First-principles data

Cl substituting for Se (next to 3 Nb) in NbMo3S4Se4 (P-6m2) (1 in 16) was studied in r2SCAN+D3(BJ), where its lattice constant a equals 3.266 angstrom, its unit-cell edge length c equals 25.21 angstrom, its average nearest-neighbor distance at the 3-coordinate dopant site equals 2.534 angstrom and its relative change in volume per atom equals -0.248 %.